First-principles data

## gas-phase dissociative ionization e⁻ + MoCl(PMe3)2 → MoCl(PMe3)⁺ + PMe3 + 2 e⁻
r2SCAN-D4//ωB97X-D3(BJ) results
remark: not checked against measurements
thermochemical threshold energy at 0 K: 7.36 eV

## α-cristobalite SiO2(101) with 4.9 single silanols per nm², O atom (in C3H9AlNO; bonded to C and Al; accepting an H bond from O) of the adsorbed product of the step O-AlMe(OiPr)* + NH3 → O-Al(NH2)(OiPr)* + CH4 (earlier: AlMe2(OiPr) monomer binds at O-H and loses Me as CH4), coverage 0.61 per nm²
PBEsol ΔSCF on r2SCAN+rVV10 geometries results
remark: its lab check passed, but had no case like this; the product may have lower forms
core-level O 1s binding energy (from the vacuum level of the adsorbate-free surface, calibrated to one measured line): 537.03 eV
core-level O 1s binding-energy shift (relative to the substrate's own line): -0.91 eV

## tetragonal ScNiC2 [P4/nmm, #129], r²SCAN geometry
r2SCAN results
product ρλ of resistivity and mean free path (constant mean free path, along a): 13.6 ×10⁻¹⁶ Ω m²
product ρλ of resistivity and mean free path (constant mean free path, along c): 12.6 ×10⁻¹⁶ Ω m²
product ρλ of resistivity and mean free path (constant mean free path, from the conductivity's mean over directions): 13.2 ×10⁻¹⁶ Ω m²

## self-trapped holes (a peroxide at charge +2) in amorphous In-Ga-Zn oxide (In:Ga:Zn = 2:1:1), on atoms within a few Å of an O site at the top of the valence band, originally bonded to Ga at 1.84 Å, Zn at 1.87 Å, Zn at 1.89 Å
HISS results
remark: a learned potential made the glass; not checked against measurements, and a related check on crystals missed; one site in one model
transition level below conduction band (+2/0): 1.75 eV
transition level above valence band (+2/0): 1.30 eV

## gas-phase reaction AgCl(PMe3) → AgCl + PMe3
ωB97M(2)//PBE0-D3(BJ) results
remark: not checked against measurements
bond dissociation enthalpy at 298 K: 184.2 kJ/mol

## Y-doped layered hexagonal Al0.75Sc0.25N (8.33% of cation sites, layers held flat), ε_xx = ε_yy = +2% referred to the wurtzite phase's (0001) plane, one SQS realization, Al32Sc12Y4N48
LDA results
remark: not checked against measurements
lattice constant a: 3.331 Å
lattice constant c: 4.400 Å

## substitutional Sc on the Al site at the 180° domain wall lying in the (21-30) plane of wurtzite AlN, an IDB* broken by a kink at every 2.5 cells, which steps forward by shifting these kinks along, carrying one defect of charge 0 on every 123 Å² of wall
LDA on r2SCAN+rVV10 geometries results
remark: not checked against measurements
binding energy to the wall (positive if they attract): 0.096 eV
size of its energy difference between the two domains: 0.000 eV

## wurtzite CoO(0001) with 5.7 bridging OH per nm² (a model of cobalt's native oxide) versus amorphous SiO2 with 4.1 OH per nm², initial uptake of MoOF4 with no inhibitor, 10 Pa precursor partial pressure
transition-state theory on r2SCAN+rVV10 (no better than guessing on published processes) results
remark: this method missed its lab check on sticking probabilities; first steps on ideal surfaces, not a film's selectivity; one patch of a glass that a learned potential made; the slab has a lower form; this approach missed its lab check on selectivity; uptake on oxidised Co may be too high
log10 of the uptake rate on oxidised Co over that on SiO2 (250 °C): 0.0
log10 of the uptake rate on oxidised Co over that on SiO2 (400 °C): 0.5
log10 of the uptake rate on oxidised Co over that on SiO2 (550 °C): 0.8